First-principles data

## Mg₂MnBr₆ (#162)
r²SCAN+rVV10 results
formation enthalpy: -1.76 eV per atom

## CaRu₂GeAs (#107)
r2SCAN results
formation enthalpy: -0.68 eV per atom

## V6Cr4MoIn (Immm)
SevenNet-l3i5 (machine-learned potential) results
formation enthalpy: -0.01 eV per atom

## Hf₃Zr₆N (#36)
SevenNet-0 (machine-learned potential) results
formation enthalpy: -0.38 eV per atom

## Mg₄In₃ (#71)
r2SCAN results
formation enthalpy: -0.12 eV per atom

## BaPdSe2 (Cmcm)
PBEsol results
formation enthalpy: -1.18 eV per atom

## In₂Te (#63)
PBEsol results
formation enthalpy: -0.16 eV per atom
experiment: In2Te (phase not stated): formation enthalpy = -19.1 kcal/mol (298 K)

## PtAl4Ge (P4/mmm)
MS1 results
remark: doubtful: it includes the strain energy of another functional's geometry
formation enthalpy: -0.49 eV per atom

## Ta5Nb3Si6 (Amm2)
mBEEF results
remark: doubtful: it includes the strain energy of another functional's geometry
formation enthalpy: -0.26 eV per atom

## W2V2S5Te3 (Pm)
SCAN+rVV10 results
formation enthalpy: -0.64 eV per atom

## CsPb₂Cl₅ (#71)
PET-OMAD-S+D3(BJ) (machine-learned potential) results
formation enthalpy: -1.50 eV per atom

## Ti3Cu2Al4 (C2/m)
LDA results
remark: doubtful: it includes the strain energy of another functional's geometry
formation enthalpy: -0.36 eV per atom